DFT results

compound; symmetry; system; theory; remark; surface energy per unit area [J m-2]
YS2; C2/m; (010) surface, 8.5 Å film; MS0; doubtful: it includes the strain energy of another functional's geometry; 0.71